{"formula": "monoclinic ordered Hf0.8Ti0.2S2", "sg": "C2/m", "case": "two-dimensional (2D) nanosheet, layer number N = 1", "xc": "PET-OMAD-S+D3(BJ) (machine-learned potential)", "formation energy [eV atom⁻¹]": -1.51}
{"formula": "InGaO3", "sg": "R3c", "xc": "HSEsol", "remark": "doubtful: it includes the strain energy of another functional's geometry", "alloy formation enthalpy from the R-3c parent compounds In2O3 and Ga2O3 [meV/atom]": 23.75}
{"formula": "tetragonal Ti2VN3", "sg": "I4/mmm", "xc": "PET-OMat-S (machine-learned potential)", "remark": "without LO-TO splitting", "top zone-centre optical mode [cm^-1]": 588}
{"formula": "(10-10) hexagonal Mg2Zn surface", "sg": "P-62m", "case": "thickness t = 13.9 Å", "xc": "GGA-PBE", "work function [eV]": 3.52}
{"formula": "rutile-type ZrO2", "sg": "P4_2/mnm", "case": "neutral Zr vacancy (V_Zr), in the zirconium-rich limit, using a cell of 24 atoms", "xc": "PET-OMat-S (machine-learned potential)", "formation energy E_f [eV]": 16.61}
{"formula": "monoclinic ordered NiAl1.5In1.5", "sg": "P2/m", "xc": "vdW-DF-cx", "DOS near EF (about ±0.4 eV) [states/eV per atom]": 0.387}
{"formula": "(100) tetragonal ZrSiO4 surface", "sg": "I-4m2", "case": "thickness t = 5.6 Å", "xc": "GGA-PBEsol", "conduction band minimum below the vacuum level [eV]": 2.68}
{"formula": "trigonal ZrOsP", "sg": "P31m", "case": "As-on-P substitution (As_P) (next to 6 Os and 3 Zr), site fraction 1/9", "xc": "MACE-MPA-0 (machine-learned potential)", "substitution energy E_sub [eV]": 1.04}
{"formula": "KBa2Nb3O9", "sg": "P-3m1", "case": "W substituting for Nb (site 2 of 2), 11.1% W", "xc": "GGA-PBEsol", "lattice parameter a [Å]": 5.716, "cell parameter along the c axis [Å]": 7.003, "average nearest-neighbor distance at the 6-coordinate dopant site [Å]": 1.990, "atomic volume change ΔΩ/Ω0 [%]": -0.455}
{"formula": "(010) orthorhombic FeCoB surface", "sg": "Ima2", "case": "thickness t = 7.5 Å", "xc": "WC", "magnetic moment [μB per atom]": 1.00}
{"formula": "trigonal SrAlSiH", "sg": "P3m1", "xc": "GGA-PBEsol", "volume per atom [Å^3/atom]": 18.4}
{"formula": "monoclinic MgBr2", "sg": "C2/m", "xc": "PBE+D3(BJ)", "volume per atom [Å^3/atom]": 26.3}